DFT results

molybdenum dioxide (P63/mmc, #194); HSE06+D3; computed band-gap energy: 1.2 eV
SbSe2 (Cmc21, #36); G0W0 with spin-orbit coupling; computed band-gap energy: 1.2 eV
Tl3InSn3O12 (P-1); HSEsol; computed band-gap energy: 1.7 eV
LiBiOTe (P4/nmm); DD-r²SCANH with spin-orbit coupling; computed band-gap energy: 1.0 eV
Rb2V(PO4)2 (P-1); r²SCAN+U; computed band-gap energy: 1.0 eV
Ga13As5O32 (P-1); hybrid DFT (HSE06); computed band-gap energy: 3.4 eV
MgCd3S4 (P-43m, #215); hybrid DFT (HSE06); computed band-gap energy: 2.7 eV
SrNi2Ge2 (I4/mmm); DFT-PBEsol; computed band-gap energy: 0.0 eV; vs measured: band gap 0 eV (ThCr2Si2 type, a metal, no gap)
Zn7Be15Ga2Te24 (P1, #1); r²SCANh; computed band-gap energy: 1.6 eV
La25Ti (P63/m, #176); DFT (r2SCAN); computed band-gap energy: 0.0 eV
Zn2GaO3F (P41, #76); hybrid DFT (HSE06); computed band-gap energy: 3.6 eV
Mg2ZnTe3O12 (P-31m, #162); hybrid DFT (HSE06); computed band-gap energy: 3.3 eV
NaAu3Zr2O6 (C2/m, #12); hybrid DFT (HSE06); computed band-gap energy: 3.0 eV
Ba4CoTa2NbO12 (R-3m, #166); DFT (r2SCAN) (remark: without spin-orbit coupling); computed band-gap energy: 0.1 eV
MgIn4Al2SiP8 (P2); hybrid DFT (HSE06); computed band-gap energy: 2.0 eV
Tl2SrO4 (Pnma, #62); hybrid DFT (HSE06); computed band-gap energy: 1.2 eV
Zn75In4Cr25N104 (P1); DFT (r2SCAN); computed band-gap energy: 0.9 eV
LuIr4B4 (P42/n, #86); DFT (r2SCAN); computed band-gap energy: 0.0 eV
HfMoB2C (P-6m2, #187); DFT (r2SCAN); computed band-gap energy: 0.0 eV
Ho2Si2O7 (P21/c); DFT (r2SCAN) (remark: 4f levels left out); computed band-gap energy: 5.7 eV
MgZn10Al18HfO40 (C2/m, #12); hybrid DFT (HSE06); computed band-gap energy: 3.4 eV
ZnWN2 (P63/mmc); r²SCANh; computed band-gap energy: 1.0 eV
LiPrO2 (P21/c); DFT (r2SCAN) (remark: 4f levels left out); computed band-gap energy: 4.0 eV
Lu3Cu5In2O10 (C2/m, #12); DFT (r2SCAN); computed band-gap energy: 1.8 eV